{"formula": "Ru2Th", "sg": "Fd-3m, No. 227", "xc": "SCAN", "remark": "doubtful: the average over energy may be far from the value at the Fermi level itself, and can even change the other way", "density of states N(E) averaged over approximately EF ± 0.2 eV [states/eV per atom]": 1.123}
{"formula": "GeSb2S4", "sg": "I-4m2", "xc": "PBE", "density [g/cm³]": 4.493, "average nearest-neighbor distance [Å]": 2.722, "lattice parameter a [Å]": 5.493, "unit-cell edge length c [Å]": 10.89, "first-shell ⟨d⟩ at the S site [Å]": 2.739}
{"formula": "AlGaO3", "sg": "R3c, No. 161", "case": "+1% biaxial strain in the (0001) plane", "xc": "r²SCAN", "electron band mass [m_e]": 0.35}
{"formula": "VS2", "case": "sheet", "xc": "revPBE", "net magnetic moment μ [μB/atom]": 0.33}